Computed values

## amorphous SiO2 (4.1 OH/nm²), etch step (*O)2SiF2 + HF(g) → (*O)SiF3 + *OH (HF breaking the Si-O back bond; once the site has reacted with 1 HF), one Si at the site coordinated before the step to F at 1.57 and 1.58 Å and O at 1.59 and 1.61 Å, 1.45 nm² simulation cell
r²SCAN+rVV10 results
remark: this method missed its lab check on barriers; one patch of a glass that a learned potential made; one site of one small amorphous model; the surface is metastable, as it has a lower form
Ea from the adsorbed state: 1.34 eV
transition state energy with respect to the separated reactants: 0.67 eV
reverse barrier: 1.36 eV